Calculated properties

At the PBEsol on HSE06 geometries level, F on O's site next to Li on Zn's site in InGaZnO4 (space group P2/m) (Ga and Zn ordered in rows, charge +2, spin 1, on the O site with 3 In and 1 Zn at a mean 2.12 Å, about C1 symmetry, nucleus: Ga with 5 O at 1.87 to 2.11 Å, 1.91 Å from the atom with the most spin) (remark: the isotropic part lacks core polarization) shows an isotropic ⁶⁹Ga hyperfine coupling a of -35.6 MHz and an axial ⁶⁹Ga hyperfine coupling b (A∥ = a + 2b) of 0.18 MHz.